DFT results

r2SCAN meta-GGA run on CsNb(PO4)2 (space group #12) finished: energy separation between the two highest valence bands = 0.06 eV
r2SCAN+rVV10 run on Tl4HoEr3S8 (space group #166) finished: energy separation between the two highest valence bands = 0.85 eV
r2SCAN meta-GGA run on Ac3Mg2TaO9 (space group #164) finished: energy separation between the two highest valence bands = 0.00 eV
r2SCAN+rVV10 run on TlCaTeI (space group #160) finished: energy separation between the two highest valence bands = 0.42 eV
r2SCAN+rVV10 run on K4Tm3ScSe8 (space group #166) finished: energy separation between the two highest valence bands = 0.00 eV
r2SCAN+rVV10 run on CsDyGeI6 (space group P312) finished: energy separation between the two highest valence bands = 0.41 eV
r2SCAN+rVV10 run on C12H16N6O10 (space group #2) finished: energy separation between the two highest valence bands = 0.03 eV
r2SCAN+rVV10 run on BaCu2P2Se6 (space group P-1) finished: energy separation between the two highest valence bands = 0.19 eV
r2SCAN+rVV10 run on Ca3BiP (space group #167) finished: energy separation between the two highest valence bands = 0.30 eV
r2SCAN+U run on BiCuCr2O8 (space group #119) finished: energy separation between the two highest valence bands = 0.08 eV
r2SCAN meta-GGA run on Na6MgH8 (space group #225) finished: energy separation between the two highest valence bands = 0.24 eV
r2SCAN meta-GGA run on Zr2RuPtSb2 (space group #122) finished: energy separation between the two highest valence bands = 0.00 eV